DFT results

gas-phase insertion WH2Cp2 + SiHCl → WH(SiH2Cl)Cp2 by r2SCAN-D4//ωB97X-D3(BJ) (remark: the same calculation in ωB97M-V missed its lab check on transition metals' reaction enthalpies) -> heat of reaction ΔH at 298 K -255.7 kJ mol⁻¹
amorphous In-Zn-O with In:Zn = 5:1, O atom (bonded to 2 In and 1 Zn; 3.21 Å from the defect) at an O vacancy (charge +2; the missing O was bonded to 3 In; nearest metals In at 2.3 Å, In at 2.5 Å, In at 3.0 Å, In at 3.6 Å and In at 3.7 Å) by r2SCAN meta-GGA (remark: not checked against measurements; a learned potential made the glass; includes a lasting rearrangement of the glass; without the cell's charged background, about 0.2 eV higher per unit of positive charge; with the core hole its sign may differ) -> initial-state O 1s core-level binding energy shift relative to the O average in the defect-free film -0.56 eV, defect-induced initial-state shift in the O 1s binding energy of the same atom -0.10 eV
wurtzite gallium mononitride in P63mc, no. 186, vacant gallium site adjacent to a calcium atom occupying a gallium lattice site (Va_Ga–Ca_Ga), net magnetization 2 μB (q = -2), 1 μB (q = -3) by HSE06 hybrid DFT (remark: one charge is never the lowest (negative U); the pair isn't bound at some charges; such energies were too low in their lab check) -> vertical photoluminescence energy for electron capture at charge -2 0.55 eV, E_abs for electron photoemission to the conduction band from q = -3 (vertical) 1.67 eV, vertical emission energy for radiative capture of a hole by the defect in charge state -3 1.54 eV, optical ionization energy (vertical) for hole detrapping from charge -2 2.66 eV
hydroxylated α-Al2O3(1-102), with 4.1 terminal OH and 4.1 bridging OH per nm², band of the O-H stretch of OH bonded to Al and Hf (the lower in wavenumber of 2 such; one mode per cell) at the reacting site after the step O-H* + HfCl4 → O-HfCl3* + HCl, 1.2 nm² cell by r2SCAN+rVV10 (remark: such values missed their lab check in r2SCAN+rVV10; the product may have lower forms) -> harmonic frequency 3688 cm-1, anharmonic wavenumber estimated from a Morse potential 3497 cm-1, harmonic wavenumber after deuteration (H → D) 2681 cm-1
oxygen interstitial near the heterointerface of an amorphous Al2O3 film on amorphous In3GaZn2O8, site in a-Al2O3 at 1.3 Å from interface no. 1, bound to 2 O in the +2 state and to 3 Al in the -2 state by HSE06 hybrid DFT (remark: one site in one model) -> total spin magnetic moment (q = +1) 1 μ_B, nearest-neighbor distance of the O atom, to O, charge state +1 1.293 Å, IAO-based partial atomic charge on O at total charge +1 -0.17 e, peak single-atom spin from Hirshfeld population analysis, on O, in the +1 charge state 0.51 μ_B
cubic diindium trioxide in Ia-3, no. 206, cubic bixbyite under relaxed (011)[100] shear by DFT (PBEsol) -> τ_true at shear strain γ = 21% 11.3 GPa, τ_true at shear strain γ = 22.8% 11.8 GPa, τ_true at shear strain γ = 24.5% 12.1 GPa, τ_true at shear strain γ = 26.2% 12.0 GPa, τ_true at shear strain γ = 28% 11.6 GPa
HfO2/SiO2 on s-Si0.5Ge0.5(001) (pseudomorphic to Si), O atom (bonded to 1 Si at 1.71 Å and 3 Hf at 2.26 to 2.33 Å; 2.0 Å into the amorphous HfO2 from the SiO2/HfO2 interface nearest the channel's upper face) in a stack by HSE06 ΔSCF (remark: atoms' shifts narrowly missed their lab check; one small model of the interface; the alloy is an ordered stand-in; includes this model's interface dipole) -> O 1s core-level shift (CLS) from the average BE inside the amorphous SiO2 covering the channel's upper face -0.28 eV
wurtzite ZnO in P63mc, S on O's site, charge +1, spin 1/2, about C1 symmetry, nucleus: Zn with 3 O at 1.93 to 1.94 Å and 1 S at 2.28 Å, 2.28 Å from the atom with the most spin, the higher in isotropic coupling's size of 2 such by DD-PBE0 on HSE06 geometries (remark: this charge is never the stable one; not fully relaxed; probably depends on the cell's size; sensitive to the k-mesh; the isotropic part lacks core polarization) -> isotropic hyperfine coupling constant of ⁶⁷Zn -25.5 MHz, ⁶⁷Zn dipolar hyperfine coupling T (A∥ = a_iso + 2T) 4.56 MHz
amorphous In-Ga-O with In:Ga = 1:5, Ga atom (bonded to 5 O; 3.45 Å from the defect) at an O vacancy holding one H (charge -1; as H on metal; the missing O was bonded to 1 In and 2 Ga; nearest metals In at 1.8 Å, Ga at 2.0 Å, Ga at 2.2 Å, Ga at 3.3 Å and Ga at 3.5 Å) by HSE06 on r2SCAN geometries (remark: such values missed their lab check; a learned potential made the glass; metals trap two of the electrons, and in HSE06 such forms are almost never as stable as charge +1) -> nuclear quadrupole coupling constant C_Q of ⁷¹Ga 16.3 MHz
4H-carborundum, vanadium atom occupying a silicon lattice site adjacent to a scandium atom occupying a silicon lattice site, 4H polytype, charge +1, spin 1/2, on the quasi-cubic site of Si and the quasi-cubic site of Si, about C1 symmetry, nucleus: C with 4 Si at 1.90 to 1.95 Å and 1 Sc at 2.94 Å, 3.17 Å from the atom with the most spin by DD-PBE0 on HSE06 geometries -> carbon-13 contact hyperfine coupling 5.02 MHz, ¹³C anisotropic hyperfine parameter b (A∥ = a + 2b) 3.48 MHz, Voronoi spin population of the atom 0.030 electrons
AlCl3 adsorbed on the Al/Ru-terminated RuAl(110) surface by rev-vdW-DF2 (remark: this method missed its lab check) -> adsorption energy E_ads (negative = bound) -2.30 eV, energy of formation from Al(s), HCl(g) and H2(g) -5.30 eV
a single Mn adatom on Si(111), with one F on each top Si atom by transition-state theory on r2SCAN+rVV10 (remark: this method missed its lab check on barriers; functionals disagree on its spin; an idealized termination) -> single-path hopping rate in the most favorable direction at 25 °C 2.8e+09 s⁻¹, single-path hopping rate in the most favorable direction at 100 °C 1.1e+10 s⁻¹, single-path hopping rate in the most favorable direction at 250 °C 4.9e+10 s⁻¹